First-principles data

We ran HSE06 ΔSCF on r2SCAN+rVV10 geometries on a surface F atom (bonded to Hf; 0.5 Å below the adsorbate-free surface's top heavy atom) beside intact adsorbed MeOH on fluorinated (-111) surface of monoclinic HfO2 with 18.3 F atoms per nm² (adsorbed at a surface density of 0.76 × 10¹⁴ per cm²) (remark: its lab check passed, but had no case like this; the surface is metastable, as it has a lower form; a bond of the surface opens) and found that its core-level F 1s binding energy (from the vacuum level of the adsorbate-free surface, calibrated to one measured line) is 691.16 eV.
We ran RPBE//r2SCAN+rVV10 on the reaction Ru(dmbd)(CO)3 → Ru(dmbd)(CO)2* + CO* (Ru(dmbd)(CO)3 = tricarbonyl(2,3-dimethylbutadiene)ruthenium) on (2×2) oxygen-covered Ru(0001) surface (¼ ML in threefold hcp sites) (simulation cell cross-section 1.01 nm²) (remark: r2SCAN+rVV10 missed its lab check on barriers) and found that its activation barrier (from the adsorbed state) is 0.34 eV and its transition-state energy (relative to the separated reactants) is 0.08 eV.
We ran r2SCAN on r2SCAN+rVV10 geometries on reacted WF6 (split into F5W (on Si) and F (on Si)) on bare NiSi(010), in the setting Pnma, whose b is the shortest axis (coverage 0.89 per nm²) (remark: the thin slab distorts; the surface is metastable, as it has a lower form; other products may be lower) and found that its work function with the adsorbate is 5.46 eV.
We ran PBEsol on r2SCAN+rVV10 geometries on a free-standing (010) film of 6 cation layers cut from monoclinic (P21/c) ZrO2 (with 1 × (O replaced by NH) on each face per 27 Å² cell) (remark: not checked against measurements) and found that its surface energy (mean of both faces, relative to the crystal and free NH3 and H2O at 0 K) is 2.01 J/m², its energy relative to the bulk monoclinic (P21/c) phase and free NH3 and H2O at 0 K is 559.6 meV per cation and its energy change from the bare film (per O replaced by NH, taking up NH3 and giving off H2O, negative if favorable) is 1.131 eV.
When dissociative ionization of gaseous WO2I into WOI + O⁺ + 2 e⁻ by electron impact is calculated with r2SCAN-D4//ωB97X-D3(BJ) (remark: not checked against measurements), the thermochemical threshold energy at 0 K is 21.01 eV.
When the Pt_i defect in β-Ga2O3 is calculated with r2SCAN with HSE06 band edges (remark: a lower state may be missing; spin-orbit coupling matters here, and is left out; less sure for a partly filled d or f shell; an unsure finite-size correction; the host's gap may be too narrow), the transition level above valence band (+4/+2) is 1.69 eV and the transition level below conduction band (+4/+2) is 2.51 eV.
We ran rev-vdW-DF2 on the reaction Nb(Cp)* → Nb* + (Cp)* on Si-terminated NbSi2(10-12) (remark: a much lower path may exist; DFT didn't follow the whole path) and found that its Nb-C distance in the transition state (breaking bond) is 3.68 Å, its magnitude of the transition state's imaginary frequency (rigid slab) is 45 cm-1, its net Bader charge on the adsorbate in the transition state is 0.00 e and its zero-point correction to the forward barrier is -0.06 eV.
When a slab model of the orthorhombic Pca21 Hf0.5Zr0.5O2 (110) surface (free-standing, 8 cation layers) (P ∥ c, alternating Hf/Zr planes, 4 H2O(ads)/37 Å² on each face) is calculated with LDA on r2SCAN+rVV10 geometries (remark: not checked against measurements; some molecules are loosely bound and turn easily; sensitive to the arrangement of H), the magnitude of the difference between its faces' vacuum levels is 0.00 eV.